{"compound": "SrZn2As2", "space_group": "P-3m1", "method": "r2SCAN", "bulk modulus B [GPa]": 62}
{"compound": "NaCaIn2S4", "space_group": "Imma", "method": "r2SCAN", "bulk modulus B [GPa]": 53}
{"compound": "ordered W0.5Mo0.5O3", "space_group": "P-1", "method": "r²SCAN+U", "bulk modulus B [GPa]": 40}
{"compound": "Sc2NbN3", "space_group": "I4/mmm", "method": "r2SCAN", "bulk modulus B [GPa]": 250}
{"compound": "KYHf3CN4", "space_group": "R3m", "method": "r2SCAN", "bulk modulus B [GPa]": 157}
{"compound": "Au3Hg", "space_group": "Pm-3m", "method": "PBEsol", "bulk modulus B [GPa]": 149}
{"compound": "ordered OsGe0.75Si0.25", "space_group": "R3", "method": "r2SCAN", "bulk modulus B [GPa]": 202}
{"compound": "Sc2TcBe", "space_group": "Fm-3m", "method": "r2SCAN", "bulk modulus B [GPa]": 112}
{"compound": "ordered Ga0.5Al0.5N", "space_group": "Pmc2_1", "method": "r²SCAN+rVV10", "bulk modulus B [GPa]": 207}
{"compound": "Ba3LaTi4O12", "space_group": "P63/mmc", "method": "r2SCAN", "bulk modulus B [GPa]": 164}
{"compound": "KMgP", "space_group": "P4/nmm", "method": "r²SCAN+rVV10", "bulk modulus B [GPa]": 35}
{"compound": "ZnAl2O4 spinel", "method": "r2SCAN", "bulk modulus B [GPa]": 213, "experimental value": "bulk modulus 204 GPa (spinel, powder, 298 K, isothermal, third-order Birch-Murnaghan fit, high-pressure X-ray diffraction)"}
{"compound": "chalcopyrite In0.5Ga0.5As", "method": "r²SCAN+rVV10", "bulk modulus B [GPa]": 67}
{"compound": "ordered Hg0.125Cd0.875Te", "space_group": "F-43m", "method": "r²SCAN+rVV10", "bulk modulus B [GPa]": 43}
{"compound": "ordered KInTe0.5S1.5", "space_group": "C2/c", "method": "r²SCAN+rVV10", "bulk modulus B [GPa]": 22}
{"compound": "Y5Ir3", "space_group": "P4/ncc", "method": "r2SCAN", "bulk modulus B [GPa]": 89}